Calculations on the RP-type layered perovskite Sr3Zr2O7 (stress-free, space group Cmc21, the ideal Ruddlesden-Popper cell's axes a ≤ b) with LDA (remark: this method missed its lab check) yield a unit-cell dimension a of 4.068 Å, a cell length b of 4.068 Å, a lattice constant c of 20.583 Å and a volume per f.u. of 170.29 Å3.
With r2SCAN, we obtain for wurtzite GaN doped with 16.7% B on the cation sites ((0001) film at +1% biaxial strain, one quasi-random Ga40B8N48 cell, single domain) (remark: not checked against measurements; linear only in small strains) a piezoelectric coefficient e31 of -0.27 C m⁻², a piezoelectric coefficient e15 of -0.06 C m⁻² and an e31,f of -0.27 C m⁻².
With transition-state theory on optB88-vdW//r2SCAN+rVV10, we obtain for the reaction Hf(NEtMe)4 → HfC12H32N4(H)* (in which the surface's O-H bond parts, with what it took from the surface in brackets; Hf(NEtMe)4 = tetrakis(ethylmethylamido)hafnium) at a full inhibitor layer of (dimethylamino)trimethylsilane (bound by SiMe3(NMe2) + H* → SiC3H9* + C2H7N; 2.5 per nm²), less one molecule per cell, on a-HfO2 (6.7 OH/nm²) (1.19 nm² cell, gas at 10 Pa) (remark: not checked against measurements; crowded by its periodic images; one patch of a glass that a learned potential made; with estimated vibrations) a decadic logarithm of the rate coefficient in s⁻¹ for reaction out of the adsorbed state at 250 °C of 2.5.
Calculations on TiO2 in its rutile form ((110) film strained 25% of the way to the lattice of RhO2, space group Ima2) with PBEsol (remark: not checked against measurements; its symmetry isn't settled) yield a strain energy relative to the unstrained cell of 5.4 meV per formula unit, an average in-plane stress (tensile positive) of 1.6 GPa, an in-plane strain imposed via the basal lattice parameter (positive = tensile) of -0.68 % and a film in-plane strain set through cell parameter c (positive in tension) of 1.19 %.
Calculations on polar orthorhombic (Pca21) HfO2 with Mg on 3.12% of the cation sites and compensating vacancies on 1.56% of the O sites ((001) film at +1% biaxial strain, one quasi-random Hf31MgO63 cell, uniform polarization reversal with the polar and spacer layers swapping roles) with LDA (remark: the same calculation in r2SCAN+rVV10 missed its lab check; real films switch at far lower fields) yield a theoretical intrinsic coercivity from the steepest slope of the polarization-reversal path, forward of 27.0 MV/cm and an E_c (intrinsic, max. path slope, backward) of 29.7 MV/cm.
Calculations on zinc blende GaN with B on 25% of the cation sites (stress-free, one quasi-random Ga36B12N48 cell) with r2SCAN+rVV10 yield an average effective coordination number of Ga of 4.0, an average bond length of Ga of 1.925 Å, an average effective coordination number of B of 3.8, an average bond length of B of 1.630 Å, an average effective coordination number of N of 3.2 and an average bond length of N of 1.789 Å.
With transition-state theory on rev-vdW-DF2//r2SCAN+rVV10 (no better than guessing on published processes), we obtain for the initial uptake of bis(ethylcyclopentadienyl)ruthenium after the inhibitor 1,3-dimethylimidazol-2-ylidene (100 Pa; a full layer wherever it stays) on bare Ru(0001) versus amorphous Si3N4 with 4.3 NH2 and 4.3 NH per nm² (precursor at 10 Pa) (remark: this method missed its lab check on sticking probabilities; first steps on ideal surfaces, not a film's selectivity; one patch of a glass that a learned potential made; the slab has a lower form; this approach missed its lab check on selectivity; uptake on Ru(0001) is rough; uptake on Si3N4 is rough) a log10 of the Ru(0001)/Si3N4 uptake rate ratio at 150 °C of -7.3, a log10 of the Ru(0001)/Si3N4 uptake rate ratio at 250 °C of -6.0 and a log10 of the Ru(0001)/Si3N4 uptake rate ratio at 350 °C of -5.0.
With r2SCAN with HSE06 band edges, we obtain for interstitial Pt in bixbyite In2O3 (Ia-3) (in the growth that favours it most, with chemical potentials relative to the elements of 0 eV for Pt) (remark: a lower state may be missing; not checked against measurements) a formation energy at the VBM for charge state +2 of 0.15 eV.
With ωB97M-V/C-PCM//B3LYP-D4 with no outer waters, we obtain for the aqueous equilibrium [Ru(H2O)6]³⁺ + C3H4N2 ⇌ [Ru(C3H4N2)(H2O)5]³⁺ + H2O (ligand, in any protonation state: pyrazole) (remark: the same calculation in ωB97M-V/SMD missed its lab check) a common logarithm of the equilibrium binding constant at 25 °C of 12.1.
With B2GP-PLYP-D3(BJ)//ωB97X-D3(BJ), we obtain for RhI⁺ formation from gas-phase RhI2 (e⁻ + RhI2 → RhI⁺ + I + 2e⁻) (remark: not checked against measurements; includes a large, rough spin-orbit shift; a ground state's spin is unsure) a thermochemical reaction threshold ΔE(0 K) of 10.14 eV.
Calculations on an H atom (of a hydroxyl; nearest O at 0.969 and 2.18 Å; its O has Zn at 1.99 Å (which has 5 O), Zn at 2.01 Å (4 O)) at interstitial H (charge -1; as a hydroxyl; nearest metals Zn at 2.4 Å, Zn at 2.5 Å, Zn at 2.8 Å, In at 2.9 Å and Ga at 2.9 Å) in amorphous In-Ga-Zn-O (In:Ga:Zn = 1:3:2) with LAK on r2SCAN geometries (remark: such values missed their lab check, which had only other elements; a learned potential made the glass; metals trap two of the electrons, and in HSE06 such forms are almost never as stable as charge +1) yield a ²H C_Q of 0.293 MHz and an asymmetry parameter of the nuclear quadrupole interaction of 0.01.
Calculations on aqueous [V(OH)(H2O)5]⁺ (octahedral, quartet) with B3LYP-D4/C-PCM with no outer waters yield a harmonic wavenumber of the highest-frequency mode of 3831 1/cm.
With ωB97M-V//ωB97X-D3(BJ), we obtain for gaseous SbH2(NHMe) (name: dihydrido(methylamido)antimony) (remark: the ion is at best metastable) a Sb 5p weight in the excess-electron MO of the relaxed anion of 59 %, a N 2p weight in the excess-electron MO of the relaxed anion of 18 %, a H 1s weight in the excess-electron MO of the relaxed anion of 11 %, a fraction of the excess-electron orbital not spanned by the occupied free-atom shells at the anion equilibrium geometry of 6 % and a r_rms (added-electron orbital, anion at its optimized geometry) of 2.3 Å.
Calculations on a C atom (in CH3S; bonded to 3 H and S) of reacted MeSH (split into CH3S (on Si) and H (on Si)) on bare, unpassivated NiSi(010) (space group No. 62, Pnma setting, b shortest) (coverage 0.89 per nm²) with r2SCAN+rVV10 (remark: the thin slab distorts; the surface is metastable, as it has a lower form; other products may be lower) yield a C-H bond distance of 1.09 Å, a C-S bond distance of 1.82 Å and a z − z(top heavy atom of the adsorbate-free surface) of 2.8 Å.
With r2SCAN+rVV10, we obtain for Hf0.5Zr0.5O2 in the monoclinic P21/c structure with 3.12% O-site vacancies, uncompensated (clamped to the polar phase's (001) plane at 0% biaxial strain, in its own lowest orientation, one quasi-random Hf16Zr16O62 cell) an average QTAIM atomic charge of Hf of 2.72 e, an average QTAIM atomic charge of Zr of 2.52 e and an average QTAIM atomic charge of O of -1.35 e.
Calculations on the gas-phase reaction CrCp2 + H2O → CrCp(OH) + CpH with CCSD(T)//PBE0-D3(BJ) (remark: not checked against measurements; a ground state's spin is unsure; the program warned about an electronic state) yield a heat of reaction at 298 K (ΔH, negative if exothermic) of 65.7 kJ/mol.
With ωB97M-V/C-PCM//B3LYP-D4 with no outer waters, we obtain for the aqueous-phase displacement of H2O from the [MoCl(H2O)5]²⁺ ion by Cl⁻ to form [MoCl2(H2O)4]⁺ (remark: the same calculation in ωB97M-V/SMD missed its lab check) a common logarithm of the equilibrium binding constant at 25 °C of 14.2.
Calculations on S at the Σ13 (510)[001] symmetric tilt grain boundary in bcc Mo (one solute atom per 0.76 nm²) with r2SCAN (remark: not checked against measurements) yield a surface segregation energy from a substitutional site in bulk Mo, solute at its most stable site on either fracture surface (negative if bound) of -5.11 eV.
With HSE06 on r2SCAN geometries, we obtain for an O atom (neighbours In at 2.09 Å (which has 5 O), In at 2.16 Å (4 O), In at 2.19 Å (5 O), In at 2.24 Å (6 O); 3.03 Å from the defect) at an O vacancy (charge +1; the missing O was bonded to 1 In and 2 Zn; nearest metals Zn at 1.8 Å, In at 2.1 Å, Zn at 2.5 Å, In at 3.5 Å and In at 3.5 Å) in amorphous In-Zn oxide (In:Zn = 2:1) (remark: a learned potential made the glass; this form is never the stable one in HSE06) a s-projected atomic spin population (PAW sphere) of 0.006 electrons and an atomic p spin population (PAW sphere) of 0.084 electrons.
With PBEsol ΔSCF on r2SCAN+rVV10 geometries, we obtain for a Cl atom (bonded to Si of the surface) of reacted AlMe2Cl (split into Al (on N), 2 × CH3 (on Si) and Cl (on Si)) on clean β-Si3N4(0001) slab (coverage 0.67 per nm²) (remark: not checked against measurements; the surface is metastable, as it has a lower form; other products may be lower) a core-level Cl 2p3/2 binding-energy shift (relative to Cl bonded to Al in gaseous AlMe2Cl) of -0.28 eV.
Calculations on polar orthorhombic ZrO2 (Pca21) with clustered Ce dopants on 12.5% of the cation sites (stress-free, Zr28Ce4O64 cell, uniform polarization reversal through the tetragonal structure) with HSE06 on r2SCAN+rVV10 geometries yield a computed band gap (at the transition state) of 4.02 eV.
Calculations on Pt_i in silicon-I (charge +1, spin 1/2, about C2h symmetry, nucleus: Si with 4 Si at 2.32 to 2.36 Å, 2.32 Å from the atom with the most spin, mean of 2 alike) with DD-PBE0 on HSE06 geometries (remark: probably depends on the cell's size) yield a N↑ − N↓ in the atom's Voronoi cell of 0.008 electrons.
With rev-vdW-DF2, we obtain for gaseous Ga2(NMe2)4(Me)2 in the saturated vapor over solid Ga2(NMe2)4(Me)2 (molecular crystal, space group P21/c, 4 formula units per primitive cell, an ordered model of a disordered crystal) (remark: this method missed its lab check on differences between like compounds; melting and decomposition are ignored; this method overstates metal-organics' vapor pressures, on average over tenfold; this functional's sublimation energies depend on the pseudopotentials) a mole fraction x at the 1 Torr vapor-pressure temperature of 1.
With PBEsol, we obtain for polar orthorhombic (Pca21) Hf0.25Zr0.75O2 with Ge on 6.25% of the cation sites (stress-free, one quasi-random Zr23Hf7Ge2O64 cell) (remark: not checked against measurements) a computed band gap (counting any defect levels) of 3.69 eV.